Within DFT (LDA), a sheet of TaMoS4 (space group C2/m) (1 layer) is found to have a computed band-gap energy of 0.00 eV. Sr3NbO4 (space group Pm-3m) was studied in DFT-PBE, where its computed band-gap energy equals 0.00 eV.